We ran r²SCAN on an In atom (bonded to 6 O; to 7 O without the defect; 2.39 Å from the defect) at an O vacancy holding one H (charge +1; as H on metal; the missing O was bonded to 4 In; nearest metals In at 2.0 Å, In at 2.4 Å, In at 2.5 Å, In at 2.6 Å and In at 3.4 Å) in a-In2O3 (remark: such values missed their lab check, which had only other elements; a learned potential made the glass) and found that its quadrupole coupling C_Q of ¹¹⁵In is 168 MHz and its field-gradient asymmetry η is 0.77.

When an In atom (bonded to 6 O; 3.68 Å from the defect) at interstitial H (charge -1; as H on metal; nearest metals In at 1.7 Å, In at 2.0 Å, In at 3.1 Å, In at 3.5 Å and Ga at 3.7 Å) in amorphous In-Ga-Zn oxide (In:Ga:Zn = 10:1:1) is calculated with LAK on r²SCAN geometries (remark: such values missed their lab check, which had only other elements; a learned potential made the glass; usually not the lowest form at this charge), the quadrupole coupling C_Q of ¹¹⁵In is 174 MHz.

When an In atom (bonded to 4 O; 3.24 Å from the defect) at an O vacancy (charge +2; the missing O was bonded to 3 In; nearest metals In at 2.3 Å, In at 2.5 Å, In at 2.8 Å, In at 3.2 Å and In at 3.2 Å) in amorphous ternary oxide containing indium and zinc in a mole ratio of 5 to 1 is calculated with r²SCAN (remark: such values missed their lab check, which had only other elements; a learned potential made the glass), the quadrupole coupling C_Q of ¹¹⁵In is 261 MHz and the field-gradient asymmetry η is 0.56.

When an In atom (bonded to 4 O and 1 H; to 4 O without the defect; 1.92 Å from the defect) at an O vacancy with one H 2.8 Å away (charge -1; as H on metal; the missing O was bonded to 3 Ga; the metals nearest to the vacant site are Ga at 1.5 Å, Ga at 1.7 Å, Ga at 2.2 Å, Ga at 3.2 Å and Ga at 3.3 Å) in amorphous ternary oxide containing indium and gallium in a mole ratio of 1 to 5 is calculated with r²SCAN (remark: such values missed their lab check, which had only other elements; a learned potential made the glass; metals trap two of the electrons, and in HSE06 such forms are almost never as stable as charge +1), the quadrupole coupling C_Q of ¹¹⁵In is 260 MHz and the field-gradient asymmetry η is 0.82.

We ran r²SCAN on an In atom (bonded to 5 O; to 6 O without the defect; 3.84 Å from the defect) at interstitial H (charge -1; as a hydroxyl; nearest metals In at 2.4 Å, In at 2.5 Å, In at 2.5 Å, In at 2.9 Å and Ga at 3.2 Å) in amorphous ternary oxide containing indium and gallium in a mole ratio of 2 to 1 (remark: such values missed their lab check, which had only other elements; a learned potential made the glass; it may ionize in a larger cell; metals trap two of the electrons, and in HSE06 such forms are almost never as stable as charge +1; includes a lasting rearrangement of the glass) and found that its quadrupole coupling C_Q of ¹¹⁵In is 153 MHz and its field-gradient asymmetry η is 0.70.

We ran r²SCAN on an In atom (bonded to 6 O; 2.44 Å from the defect) at interstitial H (charge -1; as a hydroxyl; nearest metals In at 2.4 Å, In at 2.5 Å, In at 2.6 Å, Zn at 2.6 Å and In at 2.9 Å) in amorphous In-Zn oxide (In:Zn = 2:1) (remark: such values missed their lab check, which had only other elements; a learned potential made the glass; the structure isn't a minimum in HSE06; it may ionize in a larger cell; metals trap two of the electrons, and in HSE06 such forms are almost never as stable as charge +1; includes a lasting rearrangement of the glass) and found that its quadrupole coupling C_Q of ¹¹⁵In is -88 MHz and its field-gradient asymmetry η is 0.79.

When an In atom (bonded to 6 O at 2.05 to 2.57 Å) in amorphous In-Ga oxide (In:Ga = 1:1) (defect-free, quenched sample 8) is calculated with r²SCAN with semicore states (remark: such values missed their lab check, which had only other elements; a learned potential made the glass), the quadrupole coupling C_Q of ¹¹⁵In is 303 MHz.

We ran r²SCAN on an In atom (bonded to 4 O; to 6 O without the defect; 2.78 Å from the defect) at an O vacancy (charge 0; the missing O was bonded to 4 In; nearest metals In at 1.7 Å, In at 2.2 Å, In at 2.4 Å, In at 2.8 Å and In at 3.3 Å) in amorphous In-Ga oxide (In:Ga = 3:1) (remark: such values missed their lab check, which had only other elements; a learned potential made the glass; it may ionize in a larger cell) and found that its quadrupole coupling C_Q of ¹¹⁵In is -368 MHz and its field-gradient asymmetry η is 0.55.

When an In atom (bonded to 6 O; 3.48 Å from the defect) at an O vacancy holding two H (charge 0; as two H on metals; the missing O was bonded to 1 In and 2 Ga; nearest metals Ga at 2.0 Å, In at 2.1 Å, Ga at 2.5 Å, In at 3.0 Å and Ga at 3.4 Å) in amorphous indium gallium zinc oxide with an atomic ratio of In:Ga:Zn = 2:3:1 is calculated with HSE06 on r²SCAN geometries (remark: such values missed their lab check, which had only other elements; a learned potential made the glass; the sign means little, as η is near 1), the quadrupole coupling C_Q of ¹¹⁵In is 214 MHz.

When an In atom (with a share of the trapped electrons; neighbours O at 2.23, 2.25, 2.28, 2.28 and 2.39 Å; nearest metal Ga at 2.65 Å; 2.62 Å from the defect) at interstitial H (charge -1; as a hydroxyl; nearest metals Ga at 2.4 Å, In at 2.5 Å, In at 2.6 Å, Ga at 2.9 Å and In at 3.1 Å) in amorphous indium gallium zinc oxide with an atomic ratio of In:Ga:Zn = 3:1:1 is calculated with r²SCAN (remark: such values missed their lab check, which had only other elements; a learned potential made the glass; it may ionize in a larger cell; metals trap two of the electrons, and in HSE06 such forms are almost never as stable as charge +1; includes a lasting rearrangement of the glass), the quadrupole coupling C_Q of ¹¹⁵In is -219 MHz and the field-gradient asymmetry η is 0.50.

When an In atom (bonded to 6 O; 3.95 Å from the defect) at an O vacancy holding one H (charge +1; as H on metal; the missing O was bonded to 1 In, 1 Ga and 1 Zn; nearest metals Ga at 1.8 Å, Zn at 1.9 Å, In at 2.3 Å, Ga at 3.2 Å and Ga at 3.5 Å) in amorphous indium gallium zinc oxide with an atomic ratio of In:Ga:Zn = 3:2:1 is calculated with HSE06 on r²SCAN geometries (remark: such values missed their lab check, which had only other elements; a learned potential made the glass), the quadrupole coupling C_Q of ¹¹⁵In is -164 MHz.

We ran r²SCAN on an In atom (bonded to 5 O; to 6 O without the defect; 2.90 Å from the defect) at interstitial H (charge -1; as a hydroxyl; nearest metals Ga at 2.4 Å, Ga at 2.6 Å, In at 2.7 Å, Ga at 2.9 Å and In at 2.9 Å) in amorphous ternary oxide containing indium and gallium in a mole ratio of 1 to 2 (remark: such values missed their lab check, which had only other elements; a learned potential made the glass; metals trap two of the electrons, and in HSE06 such forms are almost never as stable as charge +1; includes a lasting rearrangement of the glass) and found that its quadrupole coupling C_Q of ¹¹⁵In is 384 MHz and its field-gradient asymmetry η is 0.46.

We ran r²SCAN on an In atom (with a share of the trapped electrons; neighbours O at 2.12, 2.18 and 2.50 Å; nearest metal Zn at 2.68 Å; 3.03 Å from the defect) at an O vacancy holding one H (charge -1; as H on metal; the missing O was bonded to 2 In and 2 Zn; nearest metals Zn at 1.9 Å, In at 2.1 Å, Zn at 2.7 Å, In at 3.0 Å and Ga at 3.2 Å) in amorphous In-Ga-Zn oxide (In:Ga:Zn = 1:1:2) (remark: such values missed their lab check, which had only other elements; a learned potential made the glass; metals trap two of the electrons, and in HSE06 such forms are almost never as stable as charge +1) and found that its quadrupole coupling C_Q of ¹¹⁵In is 413 MHz and its field-gradient asymmetry η is 0.80.

When an In atom (bonded to 5 O; 3.14 Å from the defect) at an O vacancy with one H 2.1 Å away (charge -1; as H on metal; the missing O was bonded to 2 Ga and 1 Zn; the metals nearest to the vacant site are Ga at 1.4 Å, Ga at 1.4 Å, Zn at 1.9 Å, Ga at 3.8 Å and In at 3.8 Å) in amorphous InGaZnO4 of low density (5.24 g/cm³) is calculated with r²SCAN (remark: such values missed their lab check, which had only other elements; a learned potential made the glass; metals trap two of the electrons, and in HSE06 such forms are almost never as stable as charge +1), the quadrupole coupling C_Q of ¹¹⁵In is 169 MHz and the field-gradient asymmetry η is 0.88.

We ran r²SCAN with semicore states on an In atom (bonded to 6 O at 2.10 to 2.46 Å) in amorphous ternary oxide containing indium and zinc in a mole ratio of 1 to 2 (non-defective cell, melt-quench realization 5) (remark: such values missed their lab check, which had only other elements; a learned potential made the glass) and found that its quadrupole coupling C_Q of ¹¹⁵In is 153 MHz.

We ran r²SCAN on an In atom (bonded to 6 O; 2.92 Å from the defect) at two interstitial H from a split H2 (charge 0; as one H on metal and a hydroxyl; the metals nearest to either H are In at 1.8 Å, In at 2.6 Å, In at 2.6 Å, In at 2.6 Å and In at 2.7 Å) in amorphous indium gallium zinc oxide with an atomic ratio of In:Ga:Zn = 4:1:1 (remark: such values missed their lab check, which had only other elements; a learned potential made the glass) and found that its quadrupole coupling C_Q of ¹¹⁵In is -182 MHz and its field-gradient asymmetry η is 0.51.

When an In atom (bonded to 6 O; 3.38 Å from the defect) at an O vacancy with two H 2.2 and 4.7 Å away (charge +2; as one H on metal and a hydroxyl; the missing O was bonded to 2 In, 1 Ga and 1 Zn; the metals nearest to the vacant site are Zn at 2.0 Å, Ga at 2.1 Å, In at 2.5 Å, In at 2.9 Å and Ga at 3.2 Å) in amorphous In-Ga-Zn oxide (In:Ga:Zn = 1:2:1) is calculated with LAK on r²SCAN geometries (remark: such values missed their lab check, which had only other elements; a learned potential made the glass; the sign means little, as η is near 1), the quadrupole coupling C_Q of ¹¹⁵In is -153 MHz.

When an In atom (bonded to 5 O; 3.53 Å from the defect) at an O vacancy holding one H (charge +1; as H on metal; the missing O was bonded to 1 Ga and 3 Zn; nearest metals Ga at 1.7 Å, Zn at 2.0 Å, Zn at 2.1 Å, Zn at 2.6 Å and Zn at 3.4 Å) in amorphous In-Ga-Zn oxide (In:Ga:Zn = 1:3:6) is calculated with r²SCAN (remark: such values missed their lab check, which had only other elements; a learned potential made the glass; the sign means little, as η is near 1), the quadrupole coupling C_Q of ¹¹⁵In is 140 MHz and the field-gradient asymmetry η is 0.94.

We ran r²SCAN on an In atom (with a share of the trapped electrons; neighbours O at 2.13, 2.17 and 2.35 Å; nearest metal Zn at 2.64 Å; 2.64 Å from the defect) at interstitial H (charge -1; as a hydroxyl; nearest metals Zn at 2.2 Å, Zn at 2.3 Å, Zn at 2.4 Å, Zn at 2.4 Å and Zn at 2.5 Å) in amorphous ternary oxide containing indium and zinc in a mole ratio of 1 to 5 (remark: such values missed their lab check, which had only other elements; a learned potential made the glass; metals trap two of the electrons, and in HSE06 such forms are almost never as stable as charge +1; includes a lasting rearrangement of the glass) and found that its quadrupole coupling C_Q of ¹¹⁵In is -408 MHz and its field-gradient asymmetry η is 0.22.

When an In atom (bonded to 5 O; 3.91 Å from the defect) at an O vacancy holding one H (charge +1; as H on metal; the missing O was bonded to 1 In and 3 Zn; nearest metals Zn at 1.8 Å, Zn at 2.0 Å, In at 2.4 Å, Zn at 2.5 Å and Zn at 3.0 Å) in amorphous ternary oxide containing indium and zinc in a mole ratio of 1 to 3 is calculated with LAK on r²SCAN geometries (remark: such values missed their lab check, which had only other elements; a learned potential made the glass), the quadrupole coupling C_Q of ¹¹⁵In is 286 MHz.

We ran LAK on r²SCAN geometries on an In atom (bonded to 5 O; 2.23 Å from the defect) at an O vacancy holding two H (charge +2; as one H on metal and a hydroxyl; the missing O was bonded to 1 In and 2 Zn; nearest metals Zn at 1.9 Å, Zn at 2.0 Å, In at 2.2 Å, Zn at 2.7 Å and Zn at 3.1 Å) in amorphous In-Ga-Zn oxide (In:Ga:Zn = 5:1:6) (remark: such values missed their lab check, which had only other elements; a learned potential made the glass) and found that its quadrupole coupling C_Q of ¹¹⁵In is -316 MHz.

When an In atom (bonded to 6 O; 3.64 Å from the defect) at an O vacancy (charge +2; the missing O was bonded to 2 Ga and 1 Zn; nearest metals Zn at 2.0 Å, Ga at 2.4 Å, Ga at 3.0 Å, Zn at 3.5 Å and In at 3.6 Å) in amorphous indium gallium zinc oxide with an atomic ratio of In:Ga:Zn = 1:4:1 is calculated with HSE06 on r²SCAN geometries (remark: such values missed their lab check, which had only other elements; a learned potential made the glass), the quadrupole coupling C_Q of ¹¹⁵In is -131 MHz.

We ran HSE06 on r²SCAN geometries on an In atom (with a share of the trapped electrons; neighbours O at 2.23, 2.24, 2.25, 2.25 and 2.46 Å; nearest metal Ga at 2.57 Å; 3.62 Å from the defect) at interstitial H (charge -1; as a hydroxyl; nearest metals Ga at 2.3 Å, Zn at 2.4 Å, Zn at 2.7 Å, In at 2.8 Å and Ga at 2.8 Å) in amorphous indium gallium zinc oxide with an atomic ratio of In:Ga:Zn = 1:3:2 (remark: such values missed their lab check, which had only other elements; a learned potential made the glass; metals trap two of the electrons, and in HSE06 such forms are almost never as stable as charge +1; includes a lasting rearrangement of the glass) and found that its quadrupole coupling C_Q of ¹¹⁵In is -357 MHz and its field-gradient asymmetry η is 0.79.

We ran LAK on r²SCAN geometries on an In atom (bonded to 5 O; 3.66 Å from the defect) at interstitial H (charge -1; as H on metal; nearest metals Zn at 1.7 Å, In at 1.9 Å, Zn at 2.9 Å, Zn at 3.3 Å and Zn at 3.4 Å) in amorphous In-Zn oxide (In:Zn = 1:1) (remark: such values missed their lab check, which had only other elements; a learned potential made the glass; usually not the lowest form at this charge; includes a lasting rearrangement of the glass) and found that its quadrupole coupling C_Q of ¹¹⁵In is -201 MHz.